DFT (PBE) gives M'-type YTaO4 (under uniaxial strain of -2% in the [010] direction) a distance from O to its farthest first-shell neighbor of 1.999 Å and a mean ε_trans of 0.438 %.

DFT (PBEsol) gives Ga2Al2GeO8 (Cm, no. 8) (under uniaxial strain of +1% in the [001] direction) a distance from O to its farthest first-shell neighbor of 2.074 Å and a mean ε_trans of -0.349 %.